Computed values

low-density amorphous InGaZnO4 (5.53 g/cm³), O atom (bonded to 3 In and 1 Ga at 2.05 to 2.21 Å), non-defective cell, melt-quench realization 2 / r2SCAN with semicore states (remark: such values missed their lab check; a learned potential made the glass) / C_Q (e²qQ/h) of ¹⁷O: -1.99 MHz